Computed values

Q: What does HISS give for an O vacancy with added 2 H near the interface of HfO2 on Ge(001) (0.4 Å into the amorphous HfO2 from interface 1, the upper (001) face of Ge against HfO2) (remark: one site in one model; one charge is only metastable; includes a wider rearrangement of the stack; its rebonding leaves an atom further out short of a bond; the same calculation in HSE06 missed its lab check)?
A: The 0/-1 trap level above the germanium valence band edge is 2.47 eV.

Q: What does HSE give for interstitial H near the interface of GeO2 on Ge(111) (2.9 Å into the Ge from interface 1, bonded to 1 Ge at charge +1, bonded to 1 Ge at charge -1) (remark: one site in one model; its depth differs with its charge; this method missed its lab check)?
A: The +1/0 trap level above the germanium valence band edge is 0.33 eV, the energy from the +1/0 defect level up to the conduction band minimum of germanium is 0.34 eV, the +1/0 trap level above the valence band edge of amorphous GeO2 is 3.60 eV and the E_CBM(a-GeO2) − ε(+1/0) is 1.58 eV.

Task: estimate the HISS result for an O vacancy with added H near the Al2O3/Ge(001) interface (0.4 Å from the upper (001) face of Ge, interface 1, into amorphous Al2O3) (remark: one site in one model; one charge is only metastable; includes a wider rearrangement of the stack; its rebonding leaves an atom further out short of a bond; the same calculation in HSE06 missed its lab check).
Answer: +1/0 trap level above the germanium valence band edge 1.51 eV